Computed values

Within rev-vdW-DF2//r2SCAN+rVV10, the reaction Hf(acac)2* + F* + Sn(acac)2(g) → Hf(acac)3* + SnF(acac)(g) at a top Hf atom (originally bonded to 6 F) on HfOF₂ in amorphous form (1.39 nm² supercell) (remark: not checked against measurements; a state may be metastable; crowded by its periodic images; one site of one small amorphous model) is found to have a reaction energy of the ligand's uptake of -0.23 eV.
Within HSE06-D3(BJ)//r2SCAN+rVV10, the reaction Ni(HCOO)* + F* + HCOOH(g) → Ni(HCOO)2* + HF(g) at a top Ni atom (originally bonded to 5 F) on NiF₂(110) slab (1.20 nm² supercell) (remark: not checked against measurements) is found to have a reaction energy of the ligand's uptake of -0.25 eV.
Within rev-vdW-DF2//r2SCAN+rVV10, the reaction Sn* + F* + Hdmae(g) → Sn(dmae)* + HF(g) (dmae = 2-dimethylaminoethoxide) at a top Sn atom (originally bonded to 6 F) on SnF₄(001) slab (1.65 nm² supercell) (remark: not checked against measurements) is found to have a reaction energy of the ligand's uptake of -1.56 eV.
Within ωB97M-V//r2SCAN+rVV10, the reaction Sc(SCH3)* + F* + CH3SH(g) → Sc(SCH3)2* + HF(g) at a top Sc atom (originally bonded to 5 F) on ScF₃(100) at its fivefold site (1.62 nm² supercell) (remark: not checked against measurements; a state may be metastable; includes a rearrangement of the surface) is found to have a reaction energy of the ligand's uptake of 0.82 eV.
Within r2SCAN+rVV10, the reaction Y(OCH3)* + F* + CH3OH(g) → Y(OCH3)2* + HF(g) at a top Y atom (originally bonded to 3 O and 3 F) on fluorinated bixbyite Y2O3(111), with 3.1 F per nm² (1.94 nm² cell) (remark: not checked against measurements) is found to have a reaction energy of the ligand's uptake of 0.57 eV.
The reaction Zr(OCH3)* + F* + Si(CH3)3(OCH3)(g) → Zr(OCH3)2* + SiF(CH3)3(g) at the added Zr atom (originally bonded to 6 F) on β-ZrF₄(100) bearing one additional ZrF₄ unit (1.54 nm² supercell) was studied in RPBE//r2SCAN+rVV10 (remark: not checked against measurements; a state may be metastable), where its reaction energy of the ligand's uptake equals -0.35 eV.
Within HSE06-D3(BJ)//r2SCAN+rVV10, the reaction Ga(CF3COO)2* + F* + CF3COOH(g) → Ga(CF3COO)3* + HF(g) at a top Ga atom (originally bonded to 3 F and 2 O) on β-Ga₂O₃(010) slab with a fluorinated surface holding 11.6 F per nm² (1.37 nm² supercell) (remark: not checked against measurements; a state may be metastable; the surface is metastable, as it has a lower form) is found to have a reaction energy of the ligand's uptake of 0.41 eV.
The reaction Al* + F* + CF3COOH(g) → Al(CF3COO)* + HF(g) at a top Al atom (originally bonded to 5 F) on α-AlF₃(011̄2) at the pentacoordinated surface site (1.92 nm² supercell) was studied in r2SCAN+rVV10 (remark: not checked against measurements), where its reaction energy of the ligand's uptake equals -1.06 eV.